Computed values

compound; space group; functional; result
Mg2Sc2Zr; I4/mmm; DFT (PBEsol); "wavenumber of the lowest-lying optical phonon at the Brillouin zone centre (negative if imaginary) 119.8 cm⁻¹; e-ph resistivity at room temperature (I ∥ ab) 27.16 μΩ-cm; phonon-limited resistivity along the c axis at room temperature 78.18 μΩ-cm; λ 0.439; 300 K electron mean free path 5.677 nm"
BaPbF6; R-3m, #166; DFT (PBEsol); "wavenumber of the lowest-lying optical phonon at the Brillouin zone centre (negative if imaginary) -53.61 cm⁻¹; orientationally averaged electronic relative permittivity εr,∞ 2.700; long-wavelength index of refraction (isotropic average) 1.643; birefringence Δn (ne − no) 0.071"